Computed values

FeP₃ (P1̄, #2), 57Fe Mössbauer spectroscopy; r²SCAN; mean IS (rel. to alpha-iron) 0.11 mm/s
CaAlTaO5 (C2/c); r²SCAN; bulk-to-shear modulus ratio 2.54; speed of sound (longitudinal) 5.83 km/s; transverse speed of sound 2.96 km/s; Debye sound velocity v_D 3.32 km/s; T_Debye 425 K; minimum lattice thermal conductivity κ_min 1.2 W/(m K)
Mg₄Ag₂ZnGa₂ (P1̄, #2); r²SCAN; atomic volume 18.5 A^3/atom
LaYPd₄Ga₂ (P6̄m2, #187); r²SCAN; 450 nm reflectance 38 %; 550 nm reflectance 34 %; 633 nm reflectance 61 %; 650 nm reflectance 64 %
Na₃Cd₂AuO₆ (C2/m, #12); r²SCAN; Bader partial charge averaged over Na sites 0.87 e; Bader partial charge averaged over Cd sites 1.24 e; Bader partial charge averaged over Au sites 1.62 e; Bader partial charge averaged over O sites -1.12 e
Y₂CoGe₃ (Pmm2, #25); r²SCAN; 4d-projected electron count per Y site in the occupied bands 2.1; centroid of the occupied Y 4d PDOS (E_F = 0) -2.57 eV; 3d-projected electron count per Co site in the occupied bands 7.9; centroid of the occupied Co 3d PDOS (E_F = 0) -1.97 eV; 4s-projected electron count per Ge site in the occupied bands 1.3; centroid of the occupied Ge 4s PDOS (E_F = 0) -9.21 eV
CaIrGa₄ (Pmma, #51); r²SCAN; nearest-neighbour bond length d(Ir–Ga) 2.38 Å; nearest-neighbour bond length d(Ca–Ir) 2.96 Å
Ag3Au6In (P21/m); r²SCAN; 4d-projected electron count per Ag site in the occupied bands 9.9; centroid of the occupied Ag 4d PDOS (E_F = 0) -4.58 eV; 5d-projected electron count per Au site in the occupied bands 9.7; centroid of the occupied Au 5d PDOS (E_F = 0) -4.49 eV; 5s-projected electron count per In site in the occupied bands 1.3; centroid of the occupied In 5s PDOS (E_F = 0) -6.15 eV